Within r2SCAN meta-GGA, a Zn atom (bonded to 4 O; 2.80 Å from the defect) at an O vacancy (charge +2; the missing O was bonded to 2 Ga and 2 Zn; nearest metals Ga at 2.2 Å, Zn at 2.4 Å, Ga at 2.4 Å, Zn at 2.7 Å and Zn at 2.8 Å) in gallium zinc oxide (amorphous, 2 Ga per 1 Zn) (remark: such values missed their lab check; a learned potential made the glass) is found to have a ⁶⁷Zn quadrupole coupling constant (C_Q) of 19.5 MHz and an EFG asymmetry parameter η of 0.54. Within PBEsol on rescaled r2SCAN geometries, a single O atom inserted into amorphous MoN (energetically most favourable site in one cell, with molybdenum neighbours 2.11, 2.12, 2.12 and 2.15 Å away, ZPVE omitted) (remark: not checked against measurements; a most stable site has a host atom moved to another place, and a lower one may have been missed; a learned potential made the glass) is found to have a solution energy E_sol at the lowest-energy site (per atom, referenced to triplet O₂ gas) of -3.14 eV. Within r2SCAN+rVV10, the reaction Hf-N + H2 → Hf-H + H-N of one molecule with one Hf-N bond in glassy Hf₂Si₂O₅N₂ (at one 2.05 Å bond picked for a low product, with the attacked Hf bonded to 3 N and 3 O, and the leaving N to 1 Si and 2 Hf at angles of 116° and 130° to the bond, with the molecule beside it, before it reacts) (remark: a learned potential made the glass) is found to have a Hf–N distance (attacked atom to leaving atom) of 2.07 Å, a distance of the molecule's attacking hydrogen atom from the attacked hafnium atom of 2.32 Å, a distance between the attacking H of the molecule and the transferred H of 0.76 Å and a distance between the leaving N and the transferred H of 2.76 Å. The reaction Al-O + H2 → Al-H + H-O of one molecule with one Al-O bond in glassy HfAl₂O₅ (local environment of one typical 1.79 Å bond: 4 O around the attacked Al, 1 Al and 2 Hf around the leaving O, whose remaining bonds make 120° and 128° with that bond) was studied in PBE0-D3(BJ) on r2SCAN+rVV10 geometries (remark: a learned potential made the glass), where its calculated zone-centre energy gap of the cell prior to the molecule's arrival equals 6.43 eV and its calculated reactant-state energy gap of the cell at the Gamma point (molecule alongside) equals 6.46 eV. the cobalt-containing Σ = 5 (001) twist boundary in face-centred cubic Cu (sitting substitutionally on Cu positions, solute excess counted as 1.56 solute atoms per nm²) was studied in LDA + Landauer transport (remark: the same calculation in r2SCAN missed its lab check on pure metals' clean boundaries; the functionals differ widely on the added resistance; what a magnetic solute adds depends strongly on the functional; may not be converged), where its Δγ_GB (specific resistance change from the clean GB) equals 0.111 fΩ m², its specific resistance equals 0.271 fΩ m², its average electron reflection coefficient equals 23.1 % and its Landauer G/A equals 0.8540 ×10¹⁵ S/m². Within RPBE ΔSCF on r2SCAN+rVV10 geometries, a Ti atom (bonded to 4 N, and to 2 O of the surface) of intact adsorbed Ti(NMe2)4 on Mo(110)-(2×1) with 0.5 ML of O in threefold hollow sites (coverage 0.89 × 10¹⁴ cm⁻²) (remark: not checked against measurements; at best metastable, as a reacted form is lower; less sure for a transition metal in a compound) is found to have a core-level Ti 2p3/2 binding-energy shift (relative to Ti bonded to 4 N in gaseous Ti(NMe2)4, after adding the adsorbate-free surface's work function) of -0.07 eV. Within HSE06 hybrid DFT, Pt on the Nb site (Pt_Nb) in B-niobium pentoxide in C2/c (chemical potentials referenced to the elemental phases) (remark: a hybrid suits this metal reservoir poorly; not checked against measurements) is found to have a formation energy ΔE_f with the Fermi level at the center of the bandgap of 9.02 eV, a ground-state defect charge for E_F − E_V = E_g/2 of -1 e, a formation energy (charge +2, Fermi level at VBM) of 7.81 eV, a formation energy (charge +1, Fermi level at VBM) of 8.69 eV, a formation energy (charge 0, Fermi level at VBM) of 9.57 eV and a formation energy (charge -1, Fermi level at VBM) of 11.06 eV. Within r2SCAN molecular dynamics, one impact of a neutral 25 eV Xe atom on monolayer of WSe2 (incident along the normal, aimed at a point 0.1 Å from the highest W atom, on a line that passes 1.84 Å from Se at the top and 1.87 Å from Se at the top, slab at 0 K, at the moment of the greatest force on the projectile) (remark: one trajectory, not a mean) is found to have a force acting on the projectile of 21.0 eV/Å, a projectile–Se nearest-neighbor distance of 2.31 Å, a signed depth of the projectile from the uppermost host atom (positive downward) of -1.02 Å and a kinetic energy E_kin of the bombarding particle of 7.26 eV.